First-principles data

According to SevenNet-0 (machine-learned potential), In substituting for Pd in RhPd3As8 [R-3] (1 in 6) has a substitution energy of 0.97 eV.
At the MACE-MPA-0+D3(BJ) (machine-learned potential) level, Sn replacing In (SnIn) in InGeTe [R-3m, No. 166] (1 in 8) shows a substitution energy of 0.29 eV.
According to DFT (PBEsol), Ge replacing In (GeIn) in Mg2NbRh4In [P4/mmm, No. 123] (1 in 4) has a substitution energy of -0.09 eV.
At the PET-OMat-S (machine-learned potential) level, Na replacing Rb (NaRb) in RbSn2Br5 [Fmmm, No. 69] (1 in 4) shows a substitution energy of 0.92 eV.
At the DFT (PBEsol) level, In substituting for Ag in CaPt4Ag [F-43m] (1 in 8) shows a substitution energy of -0.94 eV.
At the r2SCAN+rVV10 level, Li substituting for Nb in NbS [P3m1] (1 in 18) shows a substitution energy of -0.95 eV.
At the HSE06 hybrid DFT level, Li replacing In (LiIn) in rhombohedral In2O3 (1 in 12) shows a substitution energy of 4.58 eV.
According to r2SCAN meta-GGA, Rh replacing Ir (RhIr) in Cu3Au-type TaIr3 (1 in 24) has a substitution energy of 0.10 eV.
At the rVV10 level, I substituting for Se (site 6 of 8) in HfZrTa2Se8 [Cm] (1 in 16) shows a substitution energy of 0.11 eV.
According to BLYP, Cs substituting for Ba in Ruddlesden-Popper Ba2ZrO4 [I4/mmm] (1 in 10) (remark: doubtful: it includes the strain energy of another functional's geometry) has a substitution energy of 4.34 eV.
According to AM05, Ge substituting for Pb (3-fold site) in Pb3O4 [P42/mbc] (1 in 12) (remark: doubtful: it includes the strain energy of another functional's geometry) has a substitution energy of 0.00 eV.
At the HSE06 hybrid DFT level, Sb replacing Bi (SbBi) in Mg2ScBiO6 [R3, No. 146] (1 in 4) (remark: doubtful: it includes the strain energy of another functional's geometry) shows a substitution energy of -2.72 eV.
According to r2SCAN+rVV10, Br replacing Se (BrSe) (site 2 of 2) in Pb6SSe2Te3 [P3m1, No. 156] (1 in 8) (remark: doubtful) has a substitution energy of -0.16 eV.
According to BEEF-vdW, Cd replacing K (CdK) in KIO3 [R3c, No. 161] (1 in 6) (remark: doubtful: it includes the strain energy of another functional's geometry) has a substitution energy of 3.73 eV.
At the TM level, Se replacing I (SeI) (next to 1 Li and 2 Sc) in LiScI4 [C2/m, No. 12] (1 in 24) (remark: doubtful: it includes the strain energy of another functional's geometry) shows a substitution energy of 1.59 eV.
At the r2SCAN+SOC level, Lu replacing Sc (LuSc) (4-fold site) in Sc5Si2Sb [Fmmm, No. 69] (1 in 20) (remark: doubtful: it includes the strain energy of another functional's geometry) shows a substitution energy of 0.26 eV.